According to r²SCAN, CaMgFeTe3 in Pmc21 has a volume of 31.5 Å³ per atom.